- InAl2N3 (space group Cc), -1.5% biaxial strain in the (001) plane: PBE CBM effective mass 0.25 m_e
- alpha-tin monoselenide (space group Pnma), -1.2% biaxial strain in the (100) plane: PBEsol (remark: doubtful) CBM effective mass 0.19 m_e
- rhombohedral potassium niobium oxide (space group R3m), -1% biaxial strain in the (0001) plane: PBEsol CBM effective mass 0.52 m_e
- Y3Sc2Al2N7 (space group R3m): BLYP (remark: doubtful: the gap is so narrow that the bands may be inverted) CBM effective mass 0.30 m_e
- CaZn2P2 (space group P-3m1): PBEsol+D3(BJ) CBM effective mass 0.33 m_e
- Sn2GeSiO8 (space group Cmmm), +1.5% uniaxial strain along [010]: PBEsol (remark: doubtful: the differences between the cells may be largely numerical noise or rounding) CBM effective mass 0.22 m_e
- MgZnSn2O6 (space group R3), on the lattice of CdZnSn2O6: PBE CBM effective mass 0.21 m_e
- Al4P3As (space group R3m), -1% uniaxial strain along [1-100]: PBE (remark: doubtful) CBM effective mass 0.33 m_e
- AuAlO3 (space group C2/c): PBE CBM effective mass 1.14 m_e
- tribarium tungstate (space group R-3): r2SCAN CBM effective mass 1.04 m_e
- Sn5GeSi4 (space group Imm2): PW91 CBM effective mass 0.13 m_e
- Pb2TiSnO6 (space group Amm2): PBEsol CBM effective mass 1.13 m_e
- In2GaAlO6 (space group Cm), +3.38% shear strain between [100] and [010]: PBEsol (remark: doubtful: the differences between the cells may be largely numerical noise or rounding) CBM effective mass 0.25 m_e
- 2H-aluminium phosphide, on the lattice of GaP: AM05 CBM effective mass 0.32 m_e
- PbZnNCl (space group P3m1): TASK CBM effective mass 0.38 m_e
- Sn2ZrTiO6 (space group Pmm2): rev-vdW-DF2 (remark: doubtful) CBM effective mass 0.52 m_e
- CsTlGe2Cl6 (space group P4/mmm): PBE (remark: doubtful: the result may have an error that comes from the set-up or the analysis) CBM effective mass 0.13 m_e
- Zn5S3SeTe (space group Imm2), -0.5% biaxial strain in the (001) plane: r2SCAN CBM effective mass 0.16 m_e
- Li2SrGeS4 (space group I-42m), -0.8% biaxial strain in the (001) plane: GLLB-SC CBM effective mass 0.46 m_e
- HfWO5 (space group Pmm2), -1% biaxial strain in the (001) plane: r2SCAN CBM effective mass 1.00 m_e
- polar orthorhombic hafnia (space group Pca2_1), +1% biaxial strain in the (001) plane: PBE CBM effective mass 1.92 m_e
- Rb5Sr2As3 (space group I4/mmm), on the lattice of K5Sr2As3: PBE (remark: doubtful: the gap is so narrow that the bands may be inverted) CBM effective mass 0.14 m_e
- Zn2SSe (space group Cm), -0.5% biaxial strain in the (100) plane: r2SCAN CBM effective mass 0.16 m_e
- Al2B4N5As (space group Amm2): PBE+D3(BJ) CBM effective mass 0.40 m_e